Q: What does r2SCAN+rVV10//rev-vdW-DF2 give for the reaction Al(Me-amd)(C2H5)2* → Al(C2H5)2* + Me-amd* on Al-terminated RuAl(100) (Me-amd: N,N'-dimethylacetamidinate) (remark: this method puts whole depositions too far uphill)?
A: The reaction energy with each species adsorbed separately is 0.27 eV.

Task: estimate the optB88-vdW//r2SCAN+rVV10 result for the reaction O-H* + CoCp2 → O-Co(C5H5)* + CpH (CoCp2 = bis(cyclopentadienyl)cobalt) on a-Al₂O₃ slab with 7.2 surface OH per nm² (simulation cell cross-section 1.11 nm²) (remark: not checked against measurements; its electronic state is in doubt; one patch of a glass that a learned potential made; the slab has a lower form).
Answer: ΔE_rxn (separated reactants → separated products) 1.11 eV and energy cost of desorbing the volatile by-product 1.32 eV

Q: What does optB88-vdW//rev-vdW-DF2 give for N₂O* dissociation to N₂* + O* at the (0001) surface of ruthenium (remark: not checked against measurements)?
A: The reaction energy with each species adsorbed separately is -2.95 eV.

Q: What does RPBE//rev-vdW-DF2 give for the elementary step SiH₂CH₂CHCH₂* → CH₂CHCH₂* + SiH₂* on Ni-terminated δ-phase Ni₂Si(100) (b < a < c setting) (remark: not checked against measurements)?
A: The reaction energy with each species adsorbed separately is 0.44 eV.

Q: What does RPBE//rev-vdW-DF2 give for the dissociation step *CF₃C(O)O → *CF₃ + *CO₂ on the (111) facet of Rh (remark: not checked against measurements)?
A: The reaction energy with each species adsorbed separately is -0.07 eV.

Q: What does ωB97M-V//r2SCAN+rVV10 with a CCSD(T) cluster correction give for the reaction Cl* + H* → HCl(g) (recombinative desorption; both atoms leave one Si atom) with both atoms from the first of two neighbouring top atoms that aren't dimerised (SiH-Cl and SiH-H) on otherwise H-covered Si(001)-2×1 at ε∥ = −1.5% (periodic surface cell, 2.29 nm²) (remark: not checked against measurements)?
A: The ΔE to the non-interacting products (reaction energy) is 2.51 eV, the energy change of reaction up to the adsorbed products is 2.31 eV and the energy needed to release the adsorbed product into the gas phase is 0.20 eV.

Q: What does rev-vdW-DF2//r2SCAN+rVV10 give for the reaction O-[C3H9Si]* + Ru(EtCp)2 → O-Ru(EtCp)* + [C3H9Si]EtCp (Ru(EtCp)2 = bis(ethylcyclopentadienyl)ruthenium) at a full inhibitor layer of (dimethylamino)trimethylsilane (bound by SiMe3(NMe2) + H* → SiC3H9* + C2H7N; 2.8 per nm²), less one molecule per cell, on amorphous SiO2 with 4.1 OH per nm² (1.45 nm² cell) (remark: not checked against measurements; one patch of a glass that a learned potential made; the slab has a lower form)?
A: The reaction energy to the adsorbed products, relative to the separated reactants is 2.85 eV.

Q: What does RPBE//rev-vdW-DF2 give for the reaction of adsorbed Ta(CH₃CH(CH₂)CH₃)Cl₄ with adsorbed H to give adsorbed TaCl₄ and CH₃CH(CH₃)CH₃ on Al-terminated Al₃Ta(110) (remark: this method puts whole depositions too far uphill; the program warned about an electronic state)?
A: The reaction energy with each species adsorbed separately is -1.72 eV.

Task: estimate the optB88-vdW//r2SCAN+rVV10 result for the reaction [C5H7O2]* + Ru(cymene)(chd) → [C5H7O2]Ru(cymene)* + chd (Ru(cymene)(chd) = (1,3-cyclohexadiene)(p-cymene)ruthenium) at a full inhibitor layer of acetylacetone (enol) (bound by Hacac + NH2* → C5H7O2* + NH3; 3.4 per nm²), less one molecule per cell, on NH₂/NH-terminated amorphous Si₃N₄ (4.3 NH₂/nm², 4.3 NH/nm²) (simulation cell cross-section 1.16 nm²) (remark: not checked against measurements; a spectator ligand has slipped on or left its metal; its edge-sharing tetrahedra may be unusually reactive; one patch of a glass that a learned potential made; the slab has a lower form).
Answer: ΔE_rxn (separated reactants → separated products) 1.65 eV

Q: What does r2SCAN+rVV10 give for the reaction SiH2(g) → SiH2* (addition to dangling bonds; the Si atom bridges the two sites) at the two atoms of one dimer (bare Ge and bare Ge) on otherwise Cl-covered Ge(001)-2×1 (2.56 nm² cell) (remark: not checked against measurements; a structure isn't fully relaxed)?
A: The reaction energy from separated reactants to product is -3.39 eV.

Q: What does RPBE//r2SCAN+rVV10 give for the reaction CH3* + H* → CH4(g) (recombinative desorption) at two neighbouring rebonded atoms at a step's foot (Ge-CH3 and Ge-H) on otherwise chlorine-terminated Si(001) 2x1 surface with rebonded SB-type steps (periodic surface cell, 4.73 nm²) (remark: not checked against measurements; a state with two lone dangling bonds may have a lower, spin-polarized form)?
A: The ΔE to the non-interacting products (reaction energy) is 0.90 eV, the energy change of reaction up to the adsorbed products is 0.87 eV and the energy needed to release the adsorbed product into the gas phase is 0.03 eV.

Q: What does r2SCAN+rVV10//rev-vdW-DF2 give for the dissociation step *SiCl₂(CH₃)₂ → *SiCl₂CH₃ + *CH₃ on the (111) facet of Ir (remark: not checked against measurements)?
A: The reaction energy with each species adsorbed separately is -1.24 eV.

Task: estimate the optB88-vdW//r2SCAN+rVV10 result for the reaction [C2H4O]H* + MoO2Cl2 → [C2H4O]MoO2Cl* + HCl at a full inhibitor layer of ethanol (bound by EtOH → C2H5O* + ½ H2; 4.2 per nm²) on bare platinum(111) (simulation cell cross-section 1.67 nm²) (remark: not checked against measurements; the reference layer relaxed to a lower form; the separated products may be too high).
Answer: ΔE_rxn (separated reactants → separated products) -0.16 eV

Q: What does PBE0-D3(BJ) on r2SCAN+rVV10 geometries give for the reaction Si-Si + HF → Si-F + H-Si of one molecule with one Si-Si bond in amorphous SiC:H dielectric whose H atomic fraction is 42% (represented by Si₄₀C₄₄H₆₀) (at one 2.49 Å bond picked for a low product, with the attacked Si bonded to 1 H, 2 C and 1 Si, and the leaving Si to 3 C and 1 Si at angles of 98°, 107° and 135° to the bond) (remark: the same calculation in r2SCAN+rVV10 missed its lab check on reaction energies; the glass is a bond-switching model)?
A: The net reaction energy E_rxn (reference: molecule in vacuum and empty glass matrix, negative values favorable) is -1.92 eV.

Task: estimate the rev-vdW-DF2 result for CH₂NCH₂(ads) → CH₂N(ads) + CH₂(ads) on Si-terminated t-WSi₂(112) (remark: not checked against measurements; the surface itself rearranges).
Answer: reaction energy with each species adsorbed separately -0.02 eV

Task: estimate the RPBE//rev-vdW-DF2 result for the elementary step *SiH₂N(C(CH₃)(NCH(CH₃)₂))(CH(CH₃)₂) → *iPr-amd + *SiH₂ on CoSi(100) (Co/Si-terminated) (iPr-amd: N,N'-diisopropylacetamidinate) (remark: not checked against measurements).
Answer: reaction energy with each species adsorbed separately -0.51 eV

Task: estimate the rev-vdW-DF2 result for H₂O* + O* → 2 OH* on the Si-terminated TaSi₂(101̄2) surface (remark: not checked against measurements; the surface itself rearranges).
Answer: reaction energy with each species adsorbed separately -0.31 eV

Q: What does RPBE//rev-vdW-DF2 give for the reaction SiF* + H* → HF* + Si* on Si-terminated NbSi2(10-12) (remark: not checked against measurements)?
A: The reaction energy with each species adsorbed separately is 1.60 eV.

Q: What does ωB97M-V//r2SCAN+rVV10 give for the reaction [C5H7O2]* + HfCl4 → Cl* + [C5H7O2]HfCl3* at a full inhibitor layer of acetylacetone (enol) (bound by Hacac + OH* → C5H7O2* + H2O; 3.3 per nm²) on a-HfO₂ slab with 6.7 surface OH per nm² (simulation cell cross-section 1.19 nm²) (remark: not checked against measurements; in the adsorbed product the ligand only bridges to the surface; one patch of a glass that a learned potential made)?
A: The reaction energy to the adsorbed products, relative to the separated reactants is -1.98 eV.

Q: What does RPBE//rev-vdW-DF2 give for CH₂CCH* dissociation to CH₂CC* + H* at the (111) surface of molybdenum (remark: not checked against measurements)?
A: The reaction energy with each species adsorbed separately is -0.38 eV.

Q: What does r2SCAN+rVV10 give for the reaction MoO2Cl2 → MoO2Cl* + Cl* on amorphous WO3 with 4.1 OH per nm² (a model of tungsten's native oxide) (1.46 nm² cell) (remark: not checked against measurements; one patch of a glass that a learned potential made)?
A: The reaction energy to the adsorbed products, relative to the separated reactants is -0.58 eV.

Task: estimate the RPBE//rev-vdW-DF2 result for the elementary step HfHNCl* → HfHN* + Cl* at the Hf/N-terminated (100) surface of HfN (remark: this method puts whole depositions too far uphill; the program warned about an electronic state).
Answer: reaction energy with each species adsorbed separately 0.44 eV

Task: estimate the rev-vdW-DF2 on r2SCAN+rVV10 geometries result for the reaction P=O + HF → P(F)-OH of one molecule with one P=O bond in phosphosilicate glass with one P to eight Si (modelled as Si32P4O74) (at one 1.45 Å bond picked for a low transition state, with the attacked P bonded to 4 O, and the double bond's O to 1 P) (remark: the same calculation in r2SCAN+rVV10 missed its lab check on reaction energies; the glass is a bond-switching model).
Answer: net reaction energy E_rxn (reference: molecule in vacuum and empty glass matrix, negative values favorable) -0.19 eV

Q: What does r2SCAN+rVV10 give for the reaction MoO2Cl2 → MoO2Cl* + Cl* at a full inhibitor layer of CF3COOH (bound by CF3COOH → C2O2F3* + ½ H2; 5.6 per nm²) on bare TiN(100) (1.78 nm² cell) (remark: not checked against measurements)?
A: The reaction energy to the adsorbed products, relative to the separated reactants is 2.52 eV.

Task: estimate the r2SCAN+rVV10//rev-vdW-DF2 result for Al₃Sc(111), Al/Sc-terminated: C₂H₂* → 2 CH* (remark: not checked against measurements).
Answer: reaction energy with each species adsorbed separately 0.24 eV

Task: estimate the RPBE//r2SCAN+rVV10 result for the etch step *AuF + *F → AuF2(g) (the Au is an adatom, and takes F from the terrace) on Au(111) whose terrace holds 7.7 F atoms per nm² (1.16 nm^2 surface supercell) (remark: not checked against measurements; the initial surface has a lower form; the open-shell product is less sure).
Answer: ΔEr for forming the separated products -0.46 eV

Task: estimate the rev-vdW-DF2 result for AlH₃F* dissociation to AlH₂F* + H* at the (110) surface of tungsten (remark: this method puts whole depositions too far uphill).
Answer: reaction energy with each species adsorbed separately -0.21 eV

Task: estimate the optB88-vdW//r2SCAN+rVV10 result for the reaction O-H* + MoCl5 → O-MoCl4* + HCl at a full inhibitor layer of 3-hexyne (bound by hexyne + H* → C6H11*; 2.7 per nm²), less one molecule per cell, on amorphous TiO2 with 4.1 OH per nm² (1.46 nm² cell) (remark: not checked against measurements; one patch of a glass that a learned potential made; the separated products may be too high).
Answer: ΔE_rxn (separated reactants → separated products) -0.57 eV

Task: estimate the rev-vdW-DF2//r2SCAN+rVV10 result for the reaction Te (adatom) + Si (top layer) → Te (top layer) + Si (adatom) (an adatom's exchange into the top layer) on clean Si(001)-(2×1) surface, εxx = εyy = +1.5% (periodic surface cell, 2.44 nm²) (remark: not checked against measurements; a bare dimer is flat rather than buckled in some state; on this stretched face a flat dimer may be lower).
Answer: ΔrE 0.72 eV and ΔEr (product at best site found) 0.39 eV

Task: estimate the rev-vdW-DF2//r2SCAN+rVV10 result for the etch step (*F)2(*O)2(*OH)GaF → the surface without it + GaF3(g) (GaF3 leaving; once the site has reacted with 3 HF) on bare amorphous InGaZnO4 (1.16 nm² cell) (remark: not checked against measurements; one patch of a glass that a learned potential made; other bonds change too).
Answer: ΔEr for forming the separated products 2.57 eV

Q: What does optB88-vdW//r2SCAN+rVV10 give for the reaction aniline → NHPh* + H* (by N-H scission) on hydroxylated m-ZrO₂(1̄11) surface (4.5 bridging OH/nm²) (simulation cell cross-section 1.33 nm²) (remark: not checked against measurements)?
A: The reaction energy to the adsorbed products, relative to the separated reactants is -0.76 eV.

Q: What does optB88-vdW//rev-vdW-DF2 give for the reaction CH3OH* → CH2OH* + H* on Ni/Si-terminated NiSi(010) (axes b < a < c) (remark: not checked against measurements)?
A: The reaction energy with each species adsorbed separately is -0.42 eV.